[PBE0-D3(BJ)//ωB97X-D3(BJ)] gas-phase ion-pair formation e⁻ + ZnEt2(thf) → ZnEt(thf)⁺ + C2H5⁻ + e⁻, thf: tetrahydrofuran (remark: not checked against measurements): 0 K thermochemical limit for the reaction = 8.03 eV